{"compound": "Pb2TiSnO6", "space_group": "#146", "method": "r2SCAN", "r2SCAN-calculated ε_inf": 6.14}
{"compound": "GaHf2TaO8", "space_group": "I-42m", "method": "r2SCAN", "r2SCAN-calculated ε_inf": 4.91}
{"compound": "CsAuGe2Cl6", "space_group": "Pa-3", "method": "r2SCAN", "r2SCAN-calculated ε_inf": 3.23}
{"compound": "ordered Mg0.75Cd0.25Te", "space_group": "#115", "method": "r2SCAN", "r2SCAN-calculated ε_inf": 5.47}